Calculated properties

| Crystal | System | Theory | Remark | Result |
|---|---|---|---|---|
| amorphous Si3N4 bearing 4.3 fluorine atoms and 4.3 NH groups per square nanometer | reaction RuO4 → RuO4* (in which the surface's N-Si bond parts), 1.16 nm² supercell, gas pressure 10 Pa | transition-state theory on r2SCAN+rVV10 | this method missed its lab check on sticking probabilities; its edge-sharing tetrahedra may be unusually reactive; one patch of a glass that a learned potential made; the product can fall back, so it assumes a further step that takes 1 s; the slab has a lower form; with estimated vibrations | log10(net TOF / s⁻¹) at 150 °C, without competing reactions -9.1; log10(net TOF / s⁻¹) at 250 °C, without competing reactions -9.9; log10(net TOF / s⁻¹) at 350 °C, without competing reactions -10.4; log10(net TOF / s⁻¹) at 450 °C, without competing reactions -10.8 |
| cation-terminated In0.5Ga0.5As(001) capped with Al2O3 | Al atom (bonded to 4 O at 1.75 to 1.86 Å; 1.1 Å into the amorphous Al2O3 from the interface) in a stack | PBEsol ΔSCF on HSE06 geometries | atoms' shifts narrowly missed their lab check; one small model of the interface; the alloy is an ordered stand-in; the frozen core made Al's shifts 12% off in test molecules | EB − ⟨EB⟩ for Al 2p (average taken inside the amorphous Al2O3) -0.12 eV; ΔEB(Al 2p, initial state) relative to the amorphous Al2O3 interior mean 0.12 eV; screening contribution to the Al 2p binding energy shift relative to the average in the amorphous Al2O3 interior -0.24 eV |
| HfO2 (polar orthorhombic Pca2₁) doped with Er on 12.5% of the cation sublattice and charge-balanced by vacancies on 3.12% of O sites | mechanically free, single Hf28Er4O62 SQS, monodomain, long axis as 1, polarization as 3, sign of P taken from the fluorite reference | HSE06 hybrid DFT | not checked against measurements | C11 330 GPa; C22 390 GPa; C33 394 GPa; C23 130 GPa; C13 103 GPa; C12 136 GPa |
| polar dissociation of an isolated CoF3 molecule to CoF2⁺ and F⁻ by electron impact | - | B2GP-PLYP-D3(BJ)//ωB97X-D3(BJ) | not checked against measurements | thermochemical threshold at 0 K 10.76 eV |